Computed values

monoclinic NbZr2Te6 (C2/m, no. 12) | SCAN | DOS within ~0.2 eV of E_F: 0.508 states/eV per atom